| Compound | Symmetry | Case | Functional | Remark | Result |
|---|---|---|---|---|---|
| Sr2Au3CuGa4 | No. 21 | - | r2SCAN+SOC | - | average DOS within approximately ±0.4 eV of the Fermi level 0.435 states/eV per atom |
| NbV5W4(1 1 0) slab | No. 123 | d_slab = 8.6 Å | DFT (PBEsol) | - | surface energy σ 3.0 J m-2 |
| ordered Ba0.5Sr0.5CuSi | - | slab model of the (11-20) surface, approximately 8 Å thick | HSE06 hybrid DFT | doubtful: this k-mesh is coarse for a metal | workfunction 3.2 eV |
| Ta10Nb3 | No. 2 | neutral V_Nb (site 2 of 2), periodic cell with 26 atoms | r2SCAN meta-GGA | - | average DOS within approximately ±0.4 eV of the Fermi level 1.231 states/eV per atom |